TiBr2 (space group P-3m1) by MS2 → spin moment of titanium 1.56 μ_B
rhombohedral TiF₃ by HSE06 → spin moment of titanium 0.71 μ_B
η-Ni₂Ti₄O by revTPSS → spin moment of titanium 0.15 μ_B, spin moment of nickel 0.09 μ_B
B2 NiTi (space group Pm3̄m, no. 221) by PBE → spin moment of titanium 0.00 μ_B, spin moment of nickel 0.00 μ_B
TiAu2 (space group I4/mmm) by r2SCAN+rVV10 → spin moment of titanium 0.61 μ_B
TiNiSb (space group F-43m) by rVV10 → spin moment of titanium 0.00 μ_B
L10 RhTi by HSEsol → spin moment of titanium 0.43 μ_B
gamma-AlTi (space group P4/mmm, no. 123) by BEEF-vdW → spin moment of titanium 0.00 μ_B
TiOCl (space group Pmmn) by LDA → spin moment of titanium 0.00 μ_B
Pd2TiIn (space group Fm-3m) by BEEF-vdW → spin moment of titanium 0.00 μ_B
CsCl-type FeTi by BEEF-vdW → spin moment of titanium 0.00 μ_B, spin moment of iron 0.00 μ_B
α-PtTi by PBEsol → spin moment of titanium 0.00 μ_B